Simulation summary

| Compound | Space group | System | Theory | Remark | Result |
|---|---|---|---|---|---|
| amorphous In-Ga-Zn-O (In:Ga:Zn = 4:1:1) | - | O atom (bonded to 4 In; 3.30 Å from the defect) at an O vacancy holding two H (charge +2; as one H on metal and a hydroxyl; the missing O was bonded to 4 In; nearest metals In at 2.1 Å, In at 2.3 Å, In at 2.5 Å, In at 2.6 Å and Ga at 3.3 Å) | r²SCAN | such values missed their lab check; a learned potential made the glass | nuclear quadrupole coupling constant C_Q of ¹⁷O 3.00 MHz; EFG tensor asymmetry 0.58 |
| CoCl$_{2}$(10$\bar{1}$4) carrying one additional CoCl$_{2}$ formula unit | - | reaction Co(hfac)* + Cl* + Hhfac(g) → Co(hfac)2* + HCl(g) at the added Co atom (originally bonded to 4 Cl), 1.49 nm² cell | rev-vdW-DF2//r2SCAN+rVV10 | not checked against measurements | reaction energy of the ligand's uptake 0.18 eV |
| clean GaN(10$\bar{1}$0) | - | band of the antisymmetric Ga-N stretch of N bonded to three Ga and Mo (the 3rd highest in wavenumber of 3 such; one mode per cell) at the reacting site after the step MoO2Cl2 → MoO2Cl* + Cl*, 1.0 nm² cell | rev-vdW-DF2 | the product may have lower forms | harmonic normal-mode frequency 478 1/cm |
| the reaction HfCl4(g) + 5/2 Si2Cl6(g) + 3/2 H2(g) → HfSi(s) + 4 SiCl4(g) + 3 HCl(g) | - | - | r2SCAN+rVV10//rev-vdW-DF2 | this method missed its lab check, putting depositions too far uphill | reaction energy (electronic) 2.91 eV; ΔG$_{rxn}$ (200 °C, each gas at 1 bar) 1.81 eV; ΔG$_{rxn}$ (300 °C, each gas at 1 bar) 1.59 eV; ΔG$_{rxn}$ (400 °C, each gas at 1 bar) 1.39 eV |
| F-covered α-cristobalite SiO$_{2}$(101) (F coverage = 4.9 nm⁻²) | - | N atom (bonded to 2 H and N) of intact adsorbed N2H4, coverage 0.61 per nm² | r2SCAN ΔSCF on r2SCAN+rVV10 geometries | not checked against measurements | N 1s XPS chemical shift referenced to the N atom bonded to N and 2 H in the free N$_{2}$H$_{4}$ molecule 1.25 eV; N 1s chemical shift in the initial-state approximation, referenced to nitrogen bonded to 2 H and one N in the free N$_{2}$H$_{4}$ molecule 2.20 eV; ΔBE_final-state(N 1s) vs. N bonded to 2 H and N in N$_{2}$H$_{4}$(g) -0.95 eV |
| amorphous In-Zn-O with In:Zn = 1:5 | - | Zn atom (neighbours O at 1.89 and 1.98 Å; H at 1.66 and 1.80 Å; nearest metal Zn at 2.72 Å; 1.66 Å from the defect) at an O vacancy holding two H (charge 0; as two H on metals; the missing O was bonded to 4 Zn; nearest metals Zn at 1.7 Å, Zn at 2.0 Å, Zn at 2.1 Å, Zn at 2.6 Å and In at 3.1 Å) | HSE06 ΔSCF on r2SCAN geometries | not checked against measurements; a learned potential made the glass | Zn 2p chemical shift in binding energy, referenced to the average of all Zn sites in the defect-free film 0.61 eV |
| the gas-phase oxidative addition WCp2 + PH3 → WH(PH2)Cp2 | - | - | transition-state theory with Eckart tunneling on r2SCAN-D4//ωB97X-D3(BJ) | the same calculation in ωB97M-V missed its lab check on rates; needs a change of spin, so may be far slower; may be far slower at low pressure; a path in another spin may be far faster; strong spin-orbit coupling is left out | log10 of the high-pressure rate constant k$_{∞}$ (cm³ molecule⁻¹ s⁻¹) on the triplet potential energy surface at T = 100 °C -24.7; log10 of the high-pressure rate constant k$_{∞}$ (cm³ molecule⁻¹ s⁻¹) on the triplet potential energy surface at T = 200 °C -22.2; log10 of the high-pressure rate constant k$_{∞}$ (cm³ molecule⁻¹ s⁻¹) on the triplet potential energy surface at T = 300 °C -20.5; log10 of the high-pressure rate constant k$_{∞}$ (cm³ molecule⁻¹ s⁻¹) on the triplet potential energy surface at T = 400 °C -19.2 |
| clean Ir(111) single-crystal surface | - | ordered monolayer of the carboxylic acid C5H10O2 (R-COOH → RCOO* + ½ H2, R = butyl), 5.24 molecules per nm², 1 per cell | rev-vdW-DF2 | this kind of calculation missed its lab check | film thickness from the topmost atom of the uncoated substrate to the topmost atom of the monolayer, ignoring hydrogen 7.4 angstrom |
| gas-phase silylation Cu(P(CH3)3)(acac) + SiH4 → Cu(P(CH3)3)(SiH3) + Hacac | - | Hacac: acetylacetone (enol), acac: acetylacetonate | ωB97X-D3(BJ) | - | reaction entropy change ΔS at 298 K and a pressure of 1 bar 34.9 J/(mol K) |
| anatase TiO2 | I41/amd | N on O's site next to N on O's site, charge +1, spin 1/2, about Cs symmetry, nucleus: Ti with 4 O at 1.84 to 1.93 Å and 2 N at 1.90 to 2.23 Å, 2.23 Å from the atom with the most spin | PBEsol on HSE06 geometries | hardly checked against measurements for such a metal; this charge is never the stable one; much of the isotropic part may be the PAW potential's error; the orbital term is left out, and may be large | A$_{iso}$(⁴⁷Ti) 2.55 MHz |
| trigonal Pd$_{2}$Al$_{3}$ | P$\bar{3}$m1, no. 164 | freestanding nanowire (growth direction [10$\bar{1}$0], diameter 1.03 nm), 38 atoms per repeat, as Al22Pd16, 300 K, current along the wire | PBEsol on rescaled r2SCAN geometries | not checked against measurements | Sharvin conductance 2.98 G₀; ballistic electrical conductance divided by cross-section area 0.281 ×10¹⁵ S/m²; ratio of ballistic conductance per cross-sectional area to that of the bulk 0.492; conductivity ratio σ/σ$_{bulk}$ assuming equal, constant relaxation times 0.196 |
| zinc-blende CdTe | F$\bar{4}$3m, no. 216 | Te on the Cd site, charge 0 | r²SCAN | - | Bader effective charge of an individual Cd atom at a distance of 5.0 Å from the defect center 0.58 e; Cd Bader charge (mean of 2 atoms, 5.1 Å from defect centre) 0.58 e |
| In$_{0.5}$Ga$_{0.5}$As(110) slab, initially bare, with Cl surface coverage of 2.7 atoms per square nanometre | - | 1.46 nm² cell | r2SCAN+rVV10 | a rebuilt layer, which a real surface needn't reach; from a provisional projection; the alloy is an ordered stand-in | mean ICOHP in the starting surface of the gallium–arsenic back bonds that remain intact, surface Ga subsequently bonded to 1 added Cl -5.44 eV; avg. ICOHP (Ga–As back bonds, intact), after modification, surface Ga bound to 1 added Cl -5.07 eV |
| amorphous In-Zn oxide (In:Zn = 1:2) | - | O atom (bonded to 2 In and 2 Zn; 2.52 Å from the defect) at an O vacancy (charge +2; the missing O was bonded to 2 In and 2 Zn; nearest metals In at 2.2 Å, Zn at 2.2 Å, In at 2.3 Å, Zn at 2.8 Å and Zn at 3.4 Å) | r²SCAN | such values missed their lab check; a learned potential made the glass | nuclear quadrupole coupling constant C_Q of ¹⁷O -2.50 MHz; EFG tensor asymmetry 0.16 |
| a-Si$_{3}$N$_{4}$ surface (4.3 NH$_{2}$ nm⁻², 4.3 NH nm⁻²) | - | band of the Si-N stretch of NH2 bonded to Hf and Si (one mode per cell) at the reacting site after the step N-H* + HfCl4 → N-HfCl3* + HCl, 1.2 nm² cell | r2SCAN+rVV10 | one small patch, and a learned potential made the glass; the product may have lower forms | average length of the stretching bonds 1.773 angstrom; Cartesian harmonic force constant k coupling the two atoms along their bond 15.5 eV/Å² |
| amorphous In-Ga-Zn oxide (In:Ga:Zn = 2:3:1) | - | O atom (bonded to 2 In and 1 Ga at 1.83 to 2.33 Å), defect-free, quenched sample 4 | r2SCAN with semicore states | such values missed their lab check; a learned potential made the glass | nuclear quadrupole coupling constant C_Q of ¹⁷O 4.46 MHz |